Compound  Symmetry  Case  Functional  Remark  Result
Ti12AgIn3  P4/mmm, tetragonal  -  r2SCAN+D3(BJ)  -  mean density of states in a window of roughly ±0.4 eV centred on EF 1.213 states/eV per atom
Zr2PbO2  I4/mmm, tetragonal  neutral interstitial B, 25-atom supercell, referenced to the pure elements  PBEsol  -  defect formation enthalpy ΔHf 0.99 eV
Zr2PdAl  P4/mmm, tetragonal  -  LDA  -  mean density of states in a window of roughly ±0.2 eV centred on EF 0.733 states/eV per atom
Rb2VCl3F  Immm, orthorhombic  (1 0 0) slab, 4.2 Å thin film  PBEsol  not the ground state  magnetic moment 0.43 μ_B/atom
BaSr4InAl5  P-6m2, hexagonal  Mg atom occupying an Al lattice site (3-fold site), 1 of 20 replaced  r²SCAN  -  substitution energy E_sub 0.53 eV
tetragonal PbTiO3  P4mm  Ru substituting for Ti, 1 in 8  r²SCAN  -  substitution energy E_sub 7.31 eV
YP5  P2_1/m, monoclinic  (0 0 1) slab, 5.2 Å thin film  r²SCAN  -  specific surface energy 1.02 J m-2
AgSbH5F  I4mm, tetragonal  -  HSE06  -  computed band gap 0.00 eV
ScZrSi  P-62m, hexagonal  neutral Sc on the Si site (next to 6 Sc and 3 Zr), 27-atom supercell, referenced to the pure elements  LDA  doubtful: it includes the strain energy of another functional's geometry  defect formation enthalpy ΔHf 3.07 eV
La6Pd6Ag6Al11Ga  Cmm2, orthorhombic  -  HISS  -  mean density of states in a window of roughly ±0.4 eV centred on EF 0.509 states/eV per atom
Co2AgCu  I4/mmm, tetragonal  (1 0 0) slab, 5.3 Å thin film  HISS  doubtful: the cells may be in different spin or electronic states, so their differences needn't come from the stated change  highest spin moment of any atom 2.375 μB
Pb4CdS5  I4, tetragonal  -  PBEsol  -  lowest zone-center optical phonon frequency (negative if imaginary) 47.51 1/cm
SnGe3S2Se2  R3m  (11-20) surface, 3.9 Å film  LDA  -  specific surface energy 0.34 J m-2
TiNiAl2  Cmcm, orthorhombic  (0 0 1) slab, 15.6 Å thin film  r2SCAN+rVV10  -  specific surface energy 2.53 J m-2
Mg3RhAg2  P-3m1, trigonal  (10-10) slab, 7.8 Å thin film  HISS  -  work function φ 3.81 eV
VRuAg2  P4/nmm, tetragonal  (1 0 1) slab, 8.6 Å thin film  SCAN+rVV10  doubtful: it includes the strain energy of another functional's geometry  specific surface energy 2.17 J m-2
Zr3Ti3CoS2  P-62m, hexagonal  -  LDA  -  heat of formation -1.04 eV per atom
TiAlV2C4  C2/m, monoclinic  (0 1 0) slab, 7.4 Å thin film  HSE06  -  mean density of states in a window of roughly ±0.2 eV centred on EF 0.243 states/eV per atom
Ca2RhPt3Sn4  P-4m2  neutral Ca vacancy, 30-atom cell  r²SCAN  -  average outward breathing displacement of the defect's nearest neighbours -0.008 Å; maximum host-atom displacement 0.108 Å
La3AgSnS7  P6_3, hexagonal  As atom occupying a S lattice site (site 3 of 3), 1 of 28 replaced  r²SCAN  -  computed widest DOS gap near the Fermi level EF 1.365 eV; computed E_gap (HOMO-LUMO) 0.551 eV
Fe2Pd3Pt3  Fmmm, orthorhombic  -  SevenNet-l3i5 (machine-learned potential)  not the ground state  heat of formation -0.19 eV per atom
Sc5Si3  P6_3/mcm, hexagonal  In atom occupying a Sc lattice site (8-fold site), 1 of 30 replaced  rVV10  -  mean density of states in a window of roughly ±0.4 eV centred on EF 0.695 states/eV per atom
InSeO3F  P-1, triclinic  (0 0 1) slab, 6.5 Å thin film  r²SCAN  -  computed band gap 3.87 eV
keatite (SiO2)  -  Yb atom occupying a Si lattice site (site 1 of 2), 1 of 12 replaced  HISS  -  computed E_gap (HOMO-LUMO) 0.000 eV; net spin magnetization integrated over the cell 2 μB; highest spin moment of any atom 0.997 μB
PtZn3  I4/mmm, tetragonal  (1 0 0) slab, 7.5 Å thin film  HSE06  -  computed band gap 0.00 eV
HfZrTa2Se8  Cm, monoclinic  Nb atom occupying a Ta lattice site (site 2 of 2), 1 of 4 replaced  r²SCAN  doubtful: it includes the strain energy of another functional's geometry  substitution energy E_sub -0.12 eV
stannite Cu2CoSnS4  -  Pb atom occupying a Cu lattice site, 1 of 8 replaced  vdW-DF-cx  doubtful: it includes the strain energy of another functional's geometry  substitution energy E_sub 1.00 eV
Mg2TiAu3  P4/mmm, tetragonal  (1 1 0) slab, 8.9 Å thin film  HSE06  doubtful: it includes the strain energy of another functional's geometry  specific surface energy 1.09 J m-2
ordered Cd0.5Zn0.5Te  P1, triclinic  Al atom occupying a Zn lattice site (site 1 of 3), 1 of 6 replaced  PBEsol  doubtful  substitution energy E_sub 0.94 eV
TiTaC2  P4mm, tetragonal  Nb atom occupying a Ta lattice site (site 1 of 3), 1 of 12 replaced  PBEsol  -  mean density of states in a window of roughly ±0.4 eV centred on EF 0.286 states/eV per atom
NbIrNi4  F-43m, cubic  neutral Ir vacancy, 24-atom simulation cell  HSE06  -  mean density of states in a window of roughly ±0.4 eV centred on EF 0.614 states/eV per atom
Al2GeSe  I-42d, tetragonal  (1 1 0) slab, 10.1 Å thin film  PBEsol  -  specific surface energy 0.68 J m-2